Calculated properties

compound & symmetry & functional & result \\
\hline
MgTaTeO$_{6}$ & P$\bar{3}$1c, #163 & DFT (r2SCAN) & absolute value of the nuclear quadrupole coupling constant of tantalum 1545 MHz; Ta NQR frequency ν$_{NQR}$ (highest line) 331 MHz; electric field gradient V$_{zz}$ at Te 1.17 ×10²¹ V/m²; Te quadrupolar asymmetry parameter η$_{Q}$ 0.00; electric field gradient V$_{zz}$ at O 8.67 ×10²¹ V/m²; O quadrupolar asymmetry parameter η$_{Q}$ 0.49 \\
Y2CuS4 & P21/m & DFT (r2SCAN) & bare Drude plasma energy 3.24 eV; unscreened plasma energy (minimum over polarisation directions) 0.10 eV; lowest plasmon energy 18.10 eV; interband threshold energy E$_{ib}$ 1.30 eV; fraction of incident sunlight absorbed by an opaque specimen 65 %; visible transmittance T$_{vis}$ at a film thickness of 10 nm 71 % \\
LiBSe$_{2}$ & I$\bar{4}$2d, #122 & DFT (r2SCAN) & in-plane (ab) hole effective mass 0.54 m0; effective mass of holes in the c direction 0.32 m0 \\
La$_{3}$NiSiS$_{7}$ & P1, #1 & DFT (r2SCAN) & enthalpy of formation -1.86 eV per atom \\